First-principles data

[DFT-PBEsol] SnS3 (P4/mmm) (remark: doubtful): density of states within about 0.2 eV of the Fermi level = 0.603 states/eV per atom, mean Fermi velocity = 7.798 10⁵ m/s
[DFT-PBEsol] Hf2GaC (R-3m), uniaxial strain ε = +0.75% along [11-20]: density of states within about 0.2 eV of the Fermi level = 0.281 states/eV per atom, mean Fermi velocity = 6.292 10⁵ m/s, energy relative to the unstrained cell = 0.691 meV/atom, uniaxial stress, positive in tension = 1.895 GPa
[r2SCAN+SOC] CaPtSi3 (I4mm): density of states within about 0.2 eV of the Fermi level = 0.256 states/eV per atom
[r2SCAN+rVV10] Ti4GeC2S (P-6m2), at the lattice parameters of Hf4GeC2S: density of states within about 0.2 eV of the Fermi level = 0.490 states/eV per atom
[DFT (LDA)] Y3CuZn2 (P-3m1): density of states within about 0.2 eV of the Fermi level = 1.062 states/eV per atom
[optB86b-vdW] 1T-NbTe2 (P-3m1): density of states within about 0.2 eV of the Fermi level = 0.693 states/eV per atom, mean Fermi velocity = 4.265 10⁵ m/s
[DFT-PBEsol] B2 RhAl (Pm-3m): density of states within about 0.2 eV of the Fermi level = 0.293 states/eV per atom, mean Fermi velocity = 5.423 10⁵ m/s
[HISS] CaSc2In3 (P4/mmm): density of states within about 0.2 eV of the Fermi level = 0.461 states/eV per atom
[DFT (LDA)] Ba2Cu2In (Immm), on the lattice of Ba2Ag2In: density of states within about 0.2 eV of the Fermi level = 0.734 states/eV per atom
[DFT-HSE06] IrRh2Al4 (Cmmm): density of states within about 0.2 eV of the Fermi level = 0.291 states/eV per atom
[DFT-PBEsol] MnP-type PtGe (Pnma), +3% biaxial strain in the (001) plane: density of states within about 0.2 eV of the Fermi level = 0.246 states/eV per atom, energy relative to the unstrained cell = 19.98 meV/atom, mean in-plane stress, positive in tension = 6.363 GPa
[DFT (LDA)] BaAs2 (P21/m): density of states within about 0.2 eV of the Fermi level = 0.236 states/eV per atom
[DFT (LDA)] Ca2Pd3Au (R-3m): density of states within about 0.2 eV of the Fermi level = 0.471 states/eV per atom
[SCAN] CaPtSiGe2 (I4mm), (110) biaxial strain, ε = +2.4%: density of states within about 0.2 eV of the Fermi level = 0.295 states/eV per atom, energy relative to the unstrained cell = 9.349 meV/atom, mean in-plane stress, positive in tension = 3.454 GPa
[rSCAN] Sc2Si3 (Fdd2): density of states within about 0.2 eV of the Fermi level = 0.355 states/eV per atom
[DFT (LDA)] TiRh2 (Cmmm): density of states within about 0.2 eV of the Fermi level = 0.710 states/eV per atom
[DFT-r2SCAN] La2CoNiSe6 (R-3): density of states within about 0.2 eV of the Fermi level = 0.546 states/eV per atom
[r2SCAN+rVV10] Ti3Co2Ag3 (P-62m), at the lattice parameters of Ti3Co2Cu3: density of states within about 0.2 eV of the Fermi level = 0.562 states/eV per atom
[SG4] Zr2InZn (P4/mmm): density of states within about 0.2 eV of the Fermi level = 0.861 states/eV per atom, mean Fermi velocity = 2.876 10⁵ m/s
[optB86b-vdW] Hf2ZrTiN4 (Pmm2): density of states within about 0.2 eV of the Fermi level = 0.351 states/eV per atom
[r2SCAN+SOC] VPd3 (Pm-3m) (remark: not the ground state): density of states within about 0.2 eV of the Fermi level = 1.211 states/eV per atom, largest spin moment on one atom = 1.647 μB, largest orbital moment on one atom, in size = 0.023 μB
[DFT-PBEsol] SiIn (Amm2) (remark: doubtful): density of states within about 0.2 eV of the Fermi level = 0.411 states/eV per atom
[BEEF-vdW] BaCu3O4 (Cmmm), (010) biaxial strain, ε = +2%: density of states within about 0.2 eV of the Fermi level = 0.279 states/eV per atom, spin polarisation near the Fermi level = 8.97 %, largest spin moment on one atom = 0.330 μB, energy relative to the unstrained cell = 4.980 meV/atom, mean in-plane stress, positive in tension = 2.671 GPa
[MS1] In2YSi2 (I4/mmm), at the lattice parameters of Mg2YSi2: density of states within about 0.2 eV of the Fermi level = 0.549 states/eV per atom